{"compound": "TiO2 in its rutile form", "system": "(101) film at -1% biaxial strain, space group P21/c", "method": "r²SCAN+rVV10", "remark": "not checked against measurements", "mean bond length of Ti [Å]": 1.948, "shortest bond of Ti [Å]": 1.938, "effective coordination number of Ti": 6, "largest displacement of Ti from its ideal site [Å]": 0.00, "largest displacement of O from its ideal site [Å]": 0.01}